Cd2MgTe3 (Imm2)
functional: r2SCAN
calculated direct band gap: 1.751 eV

tetragonal Br2 I4 Mo1 Rb2 (I4/mmm, tetragonal)
functional: PBEsol
remark: without LO-TO splitting
highest phonon wavenumber at q = 0 (without LO–TO splitting): 239 1/cm

Ti2NbSi2 (P4/mbm)
functional: PET-OMat-S (machine-learned potential)
heat of formation: -0.8 eV per atom

Na2SrPbCl6 (R3)
functional: optB86b-vdW
remark: doubtful: it includes the strain energy of another functional's geometry
heat of formation: -2.0 eV per atom

cubic Ag1 Sb1 Sn1 (F-43m, cubic)
functional: LDA
volume per atom: 25 Å^3/atom

orthorhombic Al1 As3 In2 (C2221, orthorhombic)
functional: PBEsol
calculated direct band gap: 0.347 eV

hexagonal In2 Rb1 Se4 Tl1 (P-6m2, hexagonal)
functional: revPBE0
calculated direct band gap: 2.248 eV

BaSr2SiO5 (Fmmm)
functional: LDA
remark: doubtful: it includes the strain energy of another functional's geometry
energy relative to the composition-weighted average of Ba3SiO5 and Sr3SiO5 in their I4/mcm forms: 49.72 meV atom⁻¹